NaCuNi3O8 [R-3m], transition: Néel by HSE06 fit to orders -> HSE06 Weiss constant from a fit to ordered spin states -112 K
In2FeCuO5 [P-6m2], transition: Néel by HSE06 fit to orders -> HSE06 Weiss constant from a fit to ordered spin states -1044 K
melanothallite (Cu2OCl2), transition: Néel by HSE06 fit to orders -> HSE06 Weiss constant from a fit to ordered spin states 12 K
UFe2O6 [P-31m], transition: Néel by HSE06 fit to orders -> HSE06 Weiss constant from a fit to ordered spin states 13 K
AlGa3Sc2FeCu5O13 [P3m1], transition: Néel by HSE06 fit to orders -> HSE06 Weiss constant from a fit to ordered spin states -2211 K
pyrochlore Ru2Ca2O7, transition: Néel by HSE06 fit to orders -> HSE06 Weiss constant from a fit to ordered spin states -253 K
NiZn2Mg2O5 [R-3m], transition: either by HSE06 fit to orders -> HSE06 Weiss constant from a fit to ordered spin states 27 K